compound, space group, system, theory, remark, result, experiment
FeCoPtNi, Pmmm, +4.5% shear strain between [010] and [100], WC, -, density of electronic states g(E) within roughly 0.2 eV on either side of the Fermi level 0.720 states/eV per atom; average band velocity magnitude at E_F 3.525 10⁵ m/s; spin polarization near the Fermi level -40.59 %; largest on-site spin moment 2.868 μ_B, -
ThRh2, P63/mmc, at 4.5 GPa, GGA-PBEsol, without LO-TO splitting, highest-frequency Γ mode without LO–TO splitting 165 cm⁻¹, -
Ba4FeTaO8, Cmmm, -, PBE+U, -, net magnetic moment μ 0.00 μB/atom, -
wurtzite zinc oxide, -, +1% uniaxial strain along [11-20], HSE06@PBE, -, theoretical VBM–CBM gap 2.43 eV, unstrained ZnO (P63mc): band gap 3.2 eV (300 K)